Bi on an AlP(110) substrate by r²SCAN → interface energy 0.926 J/m²
Er3Si5 on a Ge(001) substrate by r²SCAN → interface energy 0.113 J/m²
Pd2Si on a Ga2AsP(110) substrate by r²SCAN → interface energy 1.07 J/m²
Ca on a CdSe(0001) substrate by r²SCAN → interface energy -4.30 J/m²
Ti5Ge3 on an InGaAs2(001) substrate by r²SCAN → interface energy 0.230 J/m²
NiGe on ZnS(001) by r²SCAN → interface energy 1.37 J/m²
Pb on a ZnS(001) substrate by r²SCAN → interface energy 0.492 J/m²
SrSi on Si(001) by r²SCAN → interface energy 0.560 J/m²
HfSi2 on a Si(001) substrate, with segregated Ga by r²SCAN → interface energy 1.05 J/m²
WSi2 on a Ge(111) substrate by r²SCAN → interface energy 1.77 J/m²
ScSi on Ga2AsP(001) by r²SCAN → interface energy 0.204 J/m²
Eu on a CdZnTe2(110) substrate by r²SCAN → interface energy -3.38 J/m²